Computed values

## PdRh2Cr in P4/mmm
r²SCAN + SOC results
magnetic anisotropy constant: -0.76 MJ/m³
magnetic anisotropy energy: -0.26 meV per magnetic atom

## CoLaN in P42/mmc
r²SCAN + SOC results
magnetic anisotropy constant: -0.53 MJ/m³
magnetic anisotropy energy: -0.17 meV per magnetic atom

## Co12YB6 in R-3m
r²SCAN + SOC results
magnetic anisotropy constant: -0.17 MJ/m³
magnetic anisotropy energy: -0.033 meV per magnetic atom

## CrYF6 in Fm-3m
r²SCAN + SOC results
magnetic anisotropy constant: -0.014 MJ/m³
magnetic anisotropy energy: -0.012 meV per magnetic atom

## CoSc2 in I4/mcm
r²SCAN + SOC results
magnetic anisotropy constant: -0.25 MJ/m³
magnetic anisotropy energy: -0.086 meV per magnetic atom

## MnYO4 in I41/amd
r²SCAN + SOC results
magnetic anisotropy constant: 0.098 MJ/m³
magnetic anisotropy energy: 0.048 meV per magnetic atom

## BiPd6Fe in P4/mmm
r²SCAN + SOC results
magnetic anisotropy constant: -0.37 MJ/m³
magnetic anisotropy energy: -0.29 meV per magnetic atom

## VP2 in I4/mcm
r²SCAN + SOC results
magnetic anisotropy constant: 0.018 MJ/m³
magnetic anisotropy energy: 0.0047 meV per magnetic atom

## IrFe3Ti2 in P63/mmc
r²SCAN + SOC results
magnetic anisotropy constant: 0.98 MJ/m³
magnetic anisotropy energy: 0.17 meV per magnetic atom
magnetic anisotropy field: 3.3 T
magnetic hardness parameter: 1.49
bound on the energy product: 111 kJ/m³

## Ir4Rh5Co in P4/mmm
r²SCAN + SOC results
magnetic anisotropy constant: 0.51 MJ/m³
magnetic anisotropy energy: 0.44 meV per magnetic atom

## EuRbSb in P4/nmm
r²SCAN + SOC results
magnetic anisotropy constant: 0.32 MJ/m³
magnetic anisotropy energy: 0.25 meV per magnetic atom

## Pt5Fe4W in P4/mmm
r²SCAN + SOC results
magnetic anisotropy constant: 8.39 MJ/m³
magnetic anisotropy energy: 1.9 meV per magnetic atom

## Mn4VTi5 in P4/mmm
r²SCAN + SOC results
magnetic anisotropy constant: -0.30 MJ/m³
magnetic anisotropy energy: -0.056 meV per magnetic atom

## Ru2NiHfB in P4/mmm
r²SCAN + SOC results
magnetic anisotropy constant: -0.086 MJ/m³
magnetic anisotropy energy: -0.012 meV per magnetic atom

## SnZn2Rh4Fe in P4/mmm
r²SCAN + SOC results
magnetic anisotropy constant: -0.30 MJ/m³
magnetic anisotropy energy: -0.21 meV per magnetic atom

## ZnCoTi in P4mm
r²SCAN + SOC results
magnetic anisotropy constant: -0.19 MJ/m³
magnetic anisotropy energy: -0.048 meV per magnetic atom

## VYS3 in Pnma
r²SCAN + SOC results
magnetic anisotropy constant: 0.030 MJ/m³
magnetic anisotropy energy: 0.018 meV per magnetic atom

## Zr2Gd2O7 in C2/m
r²SCAN + SOC results
magnetic anisotropy constant: 0.16 MJ/m³
magnetic anisotropy energy: 0.091 meV per magnetic atom

## RhFeHfSc in P4mm
r²SCAN + SOC results
magnetic anisotropy constant: 0.15 MJ/m³
magnetic anisotropy energy: 0.062 meV per magnetic atom

## ZrCo4As2 in P42/mnm
r²SCAN + SOC results
magnetic anisotropy constant: 0.32 MJ/m³
magnetic anisotropy energy: 0.046 meV per magnetic atom

## FeZr2H5 in P4/ncc
r²SCAN + SOC results
magnetic anisotropy constant: -0.26 MJ/m³
magnetic anisotropy energy: -0.11 meV per magnetic atom

## Pt4IrFe3 in Pmma
r²SCAN + SOC results
magnetic anisotropy constant: 1.62 MJ/m³
magnetic anisotropy energy: 0.38 meV per magnetic atom
magnetic anisotropy field: 3.6 T
magnetic hardness parameter: 1.24
bound on the energy product: 261 kJ/m³

## Co2Mg2Si in P4/mbm
r²SCAN + SOC results
magnetic anisotropy constant: 0.14 MJ/m³
magnetic anisotropy energy: 0.031 meV per magnetic atom

## Fe2Sr3O5Br2 in I4/mmm
r²SCAN + SOC results
magnetic anisotropy constant: -0.27 MJ/m³
magnetic anisotropy energy: -0.17 meV per magnetic atom

## Co8V5 in R-3m
r²SCAN + SOC results
magnetic anisotropy constant: -0.46 MJ/m³
magnetic anisotropy energy: -0.034 meV per magnetic atom

## Ga4Ni9Mn3 in P4/mmm
r²SCAN + SOC results
magnetic anisotropy constant: -0.35 MJ/m³
magnetic anisotropy energy: -0.034 meV per magnetic atom

## Mn4AlSnC2 in P-6m2
r²SCAN + SOC results
magnetic anisotropy constant: -0.13 MJ/m³
magnetic anisotropy energy: -0.021 meV per magnetic atom

## Sn4CoMn in I422
r²SCAN + SOC results
magnetic anisotropy constant: 0.22 MJ/m³
magnetic anisotropy energy: 0.079 meV per magnetic atom

## AlInMnTe4 in I-4
r²SCAN + SOC results
magnetic anisotropy constant: 0.0098 MJ/m³
magnetic anisotropy energy: 0.014 meV per magnetic atom

## Rb2EuCl4 in I4/mmm
r²SCAN + SOC results
magnetic anisotropy constant: 0.24 MJ/m³
magnetic anisotropy energy: 0.38 meV per magnetic atom

## Ga2Co2Ba in Fddd
r²SCAN + SOC results
magnetic anisotropy constant: 0.32 MJ/m³
magnetic anisotropy energy: 0.10 meV per magnetic atom

## Co5Ni2Pt in Pmmn
r²SCAN + SOC results
magnetic anisotropy constant: 0.19 MJ/m³
magnetic anisotropy energy: 0.015 meV per magnetic atom
magnetic anisotropy field: 0.33 T
magnetic hardness parameter: 0.34
bound on the energy product: 289 kJ/m³